First-principles data

YFePdSi2 (space group I-4m2) / SevenNet-l3i5 (machine-learned potential) (remark: without LO-TO splitting) / highest Γ-point phonon frequency: 391 cm^-1
CoFe3 (space group Cmmm), neutral Fe vacancy (site 1 of 3), in the cobalt-rich limit, using a cell of 32 atoms / MACE-MPA-0 (machine-learned potential) / energy of formation: 2.12 eV